Computed values

Crystal, Symmetry, Theory, Result
TaRe2S3Se3, No. 8, r2SCAN+D3(BJ), density of electronic states g(E) within roughly 0.2 eV on either side of the Fermi level 0.381 states/eV per atom
Pb2HgSeTe2, No. 139, GAM, mean atomic volume 37 A^3/atom